compound; symmetry; system; functional; valence band maximum below the vacuum level [eV]
BiLiF₄; I4₁/a, #88; (101) face, 9.6 Å film; HSE03; 7.67